Calculated properties

1. Ni5CdAs (#123): PET-OMat-S (machine-learned potential) Hill shear modulus 47.67 GPa, Young's modulus (Voigt–Reuss–Hill average) 129.4 GPa, elastic constant C11 189.3 GPa, elastic constant C12 133.5 GPa, elastic constant C13 129.6 GPa, elastic constant C33 199.2 GPa
2. ordered NaMgAs0.5P0.5 (#115): PET-OMAD-S (machine-learned potential) Hill shear modulus 25.99 GPa, Young's modulus (Voigt–Reuss–Hill average) 64.55 GPa, elastic constant C11 75.08 GPa, elastic constant C12 29.51 GPa, elastic constant C13 20.29 GPa, elastic constant C33 84.84 GPa
3. Ta2FeCo2 (Immm): SevenNet-l3i5 (machine-learned potential) Hill shear modulus 43.14 GPa, Young's modulus (Voigt–Reuss–Hill average) 120.8 GPa, Poisson's ratio (Voigt–Reuss–Hill average) 0.401, longitudinal wave speed c_L in a polycrystal 4.485 km/s, polycrystalline shear wave velocity 1.827 km/s, Debye temperature Θ_D from the average sound velocity 257.0 K
4. Cd5Be3S7Te (#8): MACE-MPA-0 (machine-learned potential) Hill shear modulus 22.01 GPa, Young's modulus (Voigt–Reuss–Hill average) 57.96 GPa, Poisson's ratio (Voigt–Reuss–Hill average) 0.317, longitudinal wave speed c_L in a polycrystal 4.313 km/s, polycrystalline shear wave velocity 2.233 km/s, Debye temperature Θ_D from the average sound velocity 265.1 K
5. antiperovskite Sc3TlC: PET-OMat-S (machine-learned potential) Hill shear modulus 80.61 GPa, Young's modulus (Voigt–Reuss–Hill average) 188.1 GPa, elastic constant C11 202.3 GPa, elastic constant C12 39.90 GPa, elastic constant C44 80.21 GPa, Poisson's ratio (Voigt–Reuss–Hill average) 0.167
6. Co2O3 (Ia-3): r2SCAN meta-GGA Hill shear modulus 143.4 GPa, Young's modulus (Voigt–Reuss–Hill average) 363.5 GPa, elastic constant C11 427.3 GPa, elastic constant C12 177.2 GPa, elastic constant C44 157.1 GPa
7. SnC2Si13 (P-42m): MACE-MPA-0 (machine-learned potential) Hill shear modulus 32.10 GPa, Young's modulus (Voigt–Reuss–Hill average) 84.45 GPa, elastic constant C11 108.2 GPa, elastic constant C12 67.40 GPa, elastic constant C13 60.77 GPa, elastic constant C33 95.42 GPa
8. PbTe (P63/mmc): r2SCAN meta-GGA Hill shear modulus 21.68 GPa, Young's modulus (Voigt–Reuss–Hill average) 55.41 GPa, elastic constant C11 57.20 GPa, elastic constant C12 28.01 GPa, elastic constant C13 33.20 GPa [observed: PbTe (Fm-3m): shear modulus 21.1 GPa (300 K, ultrasonic pulse-echo), Young's modulus 54.1 GPa (300 K, from measured sound speeds, ultrasonic pulse-echo)]
9. RuFeCoGa (P-42m): MACE-MPA-0 (machine-learned potential) Hill shear modulus 88.18 GPa, Young's modulus (Voigt–Reuss–Hill average) 231.3 GPa, frequency of the highest optical mode at Γ in the computed cell 270.1 1/cm, E − E(F-43m ordering) 8.896 meV/atom, Poisson's ratio (Voigt–Reuss–Hill average) 0.311, longitudinal wave speed c_L in a polycrystal 5.902 km/s
10. Cd3SeTe2 (C2), on the lattice of Hg3SeTe2: PET-OMAD-S (machine-learned potential) Hill shear modulus 17.85 GPa, Young's modulus (Voigt–Reuss–Hill average) 47.74 GPa, Poisson's ratio (Voigt–Reuss–Hill average) 0.338, longitudinal wave speed c_L in a polycrystal 3.338 km/s, polycrystalline shear wave velocity 1.653 km/s, Debye temperature Θ_D from the average sound velocity 180.9 K
11. LaCu2Ga2 (#129), using the LaIr2Ga2 cell parameters: PET-OMat-S (machine-learned potential) Hill shear modulus 21.11 GPa, Young's modulus (Voigt–Reuss–Hill average) 57.56 GPa, elastic constant C11 119.5 GPa, elastic constant C12 34.52 GPa, elastic constant C13 59.75 GPa, elastic constant C33 86.02 GPa
12. ordered YAs0.5Sb0.5 (#166): SevenNet-l3i5 (machine-learned potential) Hill shear modulus 32.84 GPa, Young's modulus (Voigt–Reuss–Hill average) 84.79 GPa, elastic constant C11 106.9 GPa, elastic constant C12 39.02 GPa, elastic constant C13 54.74 GPa, elastic constant C33 97.78 GPa
13. ordered Si0.5Ge0.5 (#187): DFT (PBEsol) Hill shear modulus 56.27 GPa, Young's modulus (Voigt–Reuss–Hill average) 137.2 GPa, elastic constant C11 167.2 GPa, elastic constant C12 46.13 GPa, elastic constant C13 29.45 GPa
14. Sr3Cd2SnGe (#44): PET-OMat-S (machine-learned potential) Hill shear modulus 11.73 GPa, Young's modulus (Voigt–Reuss–Hill average) 30.82 GPa, Poisson's ratio (Voigt–Reuss–Hill average) 0.313, longitudinal wave speed c_L in a polycrystal 2.948 km/s, polycrystalline shear wave velocity 1.537 km/s, Debye temperature Θ_D from the average sound velocity 160.6 K
15. Ti2FeCu9 (P4/mmm): PET-OMat-S (machine-learned potential) Hill shear modulus 32.75 GPa, Young's modulus (Voigt–Reuss–Hill average) 91.01 GPa, elastic constant C11 158.8 GPa, elastic constant C12 122.2 GPa, elastic constant C13 130.2 GPa, elastic constant C33 152.6 GPa
16. W8Pt (#139): PET-MAD-S 1.6 (machine-learned potential) Hill shear modulus 110.3 GPa, Young's modulus (Voigt–Reuss–Hill average) 289.1 GPa, elastic constant C11 352.6 GPa, elastic constant C12 228.4 GPa, elastic constant C13 178.7 GPa, elastic constant C33 419.9 GPa
17. Y3ScAl4O12 (#6): MACE-MPA-0 (machine-learned potential) Hill shear modulus 111.1 GPa, Young's modulus (Voigt–Reuss–Hill average) 279.3 GPa, Poisson's ratio (Voigt–Reuss–Hill average) 0.257, longitudinal wave speed c_L in a polycrystal 8.286 km/s, polycrystalline shear wave velocity 4.741 km/s, Debye temperature Θ_D from the average sound velocity 721.5 K
18. Ta2Ge3 (C2/m): MACE-MPA-0 (machine-learned potential) Hill shear modulus 77.43 GPa, Young's modulus (Voigt–Reuss–Hill average) 204.0 GPa, Poisson's ratio (Voigt–Reuss–Hill average) 0.318, longitudinal wave speed c_L in a polycrystal 5.006 km/s, polycrystalline shear wave velocity 2.588 km/s, Debye temperature Θ_D from the average sound velocity 337.8 K
19. Mo2RhCo5 (#38): PET-OMat-S (machine-learned potential) Hill shear modulus 118.7 GPa, Young's modulus (Voigt–Reuss–Hill average) 304.2 GPa, Poisson's ratio (Voigt–Reuss–Hill average) 0.281, longitudinal wave speed c_L in a polycrystal 6.189 km/s, polycrystalline shear wave velocity 3.413 km/s, Debye temperature Θ_D from the average sound velocity 494.5 K
20. hafnium germanate (#65): MACE-MPA-0 (machine-learned potential) Hill shear modulus 104.3 GPa, Young's modulus (Voigt–Reuss–Hill average) 265.4 GPa, Poisson's ratio (Voigt–Reuss–Hill average) 0.273, longitudinal wave speed c_L in a polycrystal 6.545 km/s, polycrystalline shear wave velocity 3.659 km/s, Debye temperature Θ_D from the average sound velocity 542.0 K
21. CaPbTe2 (P4/mmm): optB88-vdW Hill shear modulus 21.54 GPa, Young's modulus (Voigt–Reuss–Hill average) 54.41 GPa, elastic constant C11 69.24 GPa, elastic constant C12 37.11 GPa, elastic constant C13 7.47 GPa
22. ZnSiBiSb (#24): DFT (PBEsol) Hill shear modulus 25.17 GPa, Young's modulus (Voigt–Reuss–Hill average) 64.80 GPa, Poisson's ratio (Voigt–Reuss–Hill average) 0.287, longitudinal wave speed c_L in a polycrystal 3.701 km/s, polycrystalline shear wave velocity 2.022 km/s, Debye temperature Θ_D from the average sound velocity 219.5 K
23. Ba3Ga2Ge2 (#71): MACE-MPA-0 (machine-learned potential) Hill shear modulus 18.31 GPa, Young's modulus (Voigt–Reuss–Hill average) 46.55 GPa, Poisson's ratio (Voigt–Reuss–Hill average) 0.271, longitudinal wave speed c_L in a polycrystal 3.324 km/s, polycrystalline shear wave velocity 1.863 km/s, Debye temperature Θ_D from the average sound velocity 195.8 K
24. Al4NPAs2 (#115): GFN1-xTB (tight binding) Hill shear modulus 28.06 GPa, Young's modulus (Voigt–Reuss–Hill average) 74.18 GPa, elastic constant C11 132.9 GPa, elastic constant C12 38.29 GPa, elastic constant C13 52.28 GPa, elastic constant C33 82.45 GPa